Computed values

## Nb2Hf3B6 (space group Cmmm)
r²SCAN results
Fermi-level DOS projected onto Hf 5d orbitals (per eV per Hf atom): 0.39
Fermi-level DOS projected onto Nb 4d orbitals (per eV per Nb atom): 0.69
Fermi-level DOS projected onto B 2p orbitals (per eV per B atom): 0.065

## Na5Mg2Tl4 (space group P2/m)
r²SCAN results
Fermi-level DOS projected onto Tl 6s orbitals (per eV per Tl atom): 0.075
Fermi-level DOS projected onto Tl 6p orbitals (per eV per Tl atom): 0.79

## Ti4FeSb2 (space group I4/mcm)
r²SCAN results
Fermi-level DOS projected onto Ti 3d orbitals (per eV per Ti atom): 0.75
Fermi-level DOS projected onto Fe 3d orbitals (per eV per Fe atom): 0.58
Fermi-level DOS projected onto Sb 5s orbitals (per eV per Sb atom): 0.006
Fermi-level DOS projected onto Sb 5p orbitals (per eV per Sb atom): 0.080

## CaZnAl2 (space group Cmcm)
r²SCAN results
Fermi-level DOS projected onto Ca 3d orbitals (per eV per Ca atom): 0.34
Fermi-level DOS projected onto Zn 3d orbitals (per eV per Zn atom): 0.009
Fermi-level DOS projected onto Al 3p orbitals (per eV per Al atom): 0.32

## Sc2Cu2Zn15 (space group R-3m)
r²SCAN results
Fermi-level DOS projected onto Sc 3d orbitals (per eV per Sc atom): 1.29
Fermi-level DOS projected onto Cu 3d orbitals (per eV per Cu atom): 0.081
Fermi-level DOS projected onto Zn 3d orbitals (per eV per Zn atom): 0.009

## ZnLa2Sb (space group Amm2)
r2SCAN+rVV10 results
Fermi-level DOS projected onto La 5d orbitals (per eV per La atom): 1.06
Fermi-level DOS projected onto La 4f orbitals (per eV per La atom): 0.077
Fermi-level DOS projected onto Zn 3d orbitals (per eV per Zn atom): 0.011
Fermi-level DOS projected onto Sb 5s orbitals (per eV per Sb atom): 0.010
Fermi-level DOS projected onto Sb 5p orbitals (per eV per Sb atom): 0.081

## Sn4AsSe3 (space group I4/mmm)
r2SCAN+rVV10 results
Fermi-level DOS projected onto Sn 5s orbitals (per eV per Sn atom): 0.15
Fermi-level DOS projected onto Sn 5p orbitals (per eV per Sn atom): 0.17
Fermi-level DOS projected onto As 4s orbitals (per eV per As atom): 0.049
Fermi-level DOS projected onto As 4p orbitals (per eV per As atom): 0.65
Fermi-level DOS projected onto Se 4p orbitals (per eV per Se atom): 0.18

## ZnPtMg2Sr (space group I4mm)
r²SCAN results
Fermi-level DOS projected onto Sr 4d orbitals (per eV per Sr atom): 0.58
Fermi-level DOS projected onto Pt 5d orbitals (per eV per Pt atom): 0.14
Fermi-level DOS projected onto Zn 3d orbitals (per eV per Zn atom): 0.007

## Zn3PdSc3Ge2 (space group P-62m)
r²SCAN results
Fermi-level DOS projected onto Sc 3d orbitals (per eV per Sc atom): 0.64
Fermi-level DOS projected onto Pd 4d orbitals (per eV per Pd atom): 0.073
Fermi-level DOS projected onto Zn 3d orbitals (per eV per Zn atom): 0.009
Fermi-level DOS projected onto Ge 4s orbitals (per eV per Ge atom): 0.006
Fermi-level DOS projected onto Ge 4p orbitals (per eV per Ge atom): 0.13

## YAgAl4Ge2 (space group R-3m)
r²SCAN results
Fermi-level DOS projected onto Y 4d orbitals (per eV per Y atom): 0.46
Fermi-level DOS projected onto Ag 4d orbitals (per eV per Ag atom): 0.019
Fermi-level DOS projected onto Al 3p orbitals (per eV per Al atom): 0.11
Fermi-level DOS projected onto Ge 4s orbitals (per eV per Ge atom): 0.013
Fermi-level DOS projected onto Ge 4p orbitals (per eV per Ge atom): 0.11

## Y6Fe2Ga (space group Immm)
r²SCAN results
Fermi-level DOS projected onto Y 4d orbitals (per eV per Y atom): 0.66
Fermi-level DOS projected onto Fe 3d orbitals (per eV per Fe atom): 0.54
Fermi-level DOS projected onto Ga 4s orbitals (per eV per Ga atom): 0.025
Fermi-level DOS projected onto Ga 4p orbitals (per eV per Ga atom): 0.29

## V3Ta2C4 (space group C2/m)
r²SCAN results
Fermi-level DOS projected onto Ta 5d orbitals (per eV per Ta atom): 0.48
Fermi-level DOS projected onto V 3d orbitals (per eV per V atom): 0.74
Fermi-level DOS projected onto C 2p orbitals (per eV per C atom): 0.091